When Zr-site Pd in amorphous Ru50Zr50 (mean over sites) is calculated with r2SCAN (remark: not checked against measurements; a learned potential made the glass; some hops end in hardly any well; only 1 site gave a value; sites were chosen for an easy hop of the host's atom), the migration barrier into a neighboring Zr vacancy is 0.39 eV.